PET-OMat-S (machine-learned potential) run on SrRu2IrGa4 in R-3m, no. 166, neutral gallium vacancy (4-fold site), supercell size: 32 atoms, reference: pure elements finished: formation enthalpy = 1.97 eV
DFT-PBEsol run on ZrCu5Al7 in C2, neutral Al-on-Cu antisite (next to 6 Al and 4 Cu), 26-atom cell, from the pure elements finished: formation enthalpy = 0.69 eV
SOGGA run on MgPt12Ga3 in P4/mmm, no. 123, neutral platinum on the gallium site (site 2 of 2), supercell size: 32 atoms, reference: pure elements (remark: doubtful: it includes the strain energy of another functional's geometry) finished: formation enthalpy = 2.17 eV
DFT-r2SCAN run on MgCdZnS3 in Cm, no. 8, neutral sulfur vacancy (next to 2 Cd, 1 Mg and 1 Zn), supercell size: 36 atoms, reference: pure elements finished: formation enthalpy = 3.28 eV